Computed values

We ran r2SCAN on HSE06 geometries on H at an interstitial site complexed with an O vacancy in hexagonal La2O3 (charge -3, spin 1, on the O site with 4 La at a mean 2.39 Å, about C3v symmetry, nucleus: La with 7 O at 2.37 to 2.79 Å, 3.87 Å from the atom with the most spin, mean of 3 alike) (remark: hardly checked against measurements for such a metal; not fully relaxed; the orbital term is left out, and may be large; the isotropic part lacks core polarization) and found that its ¹³⁹La isotropic hyperfine coupling constant is 0.15 MHz and its axial component T of the ¹³⁹La A-tensor (A∥ = a_iso + 2T) is 1.53 MHz.